Computed values

- TiVMo<sub>2</sub>N<sub>4</sub> in P-6m2, No. 187, C atom occupying a N lattice site (C<sub>N</sub>) (next to 3 Mo and 3 V), site fraction 1/16: PBEsol+DMFT largest persistent d-electron local moment in the paramagnet 0.129 μB, max. d-shell μ<sub>inst</sub> 1.694 μB
- Fe<sub>3</sub>Co<sub>2</sub>Pt<sub>4</sub>Ni(110) surface in Pmm2, No. 25, 6.4 Å slab: DFT (PBEsol) surface energy 2.12 J/m2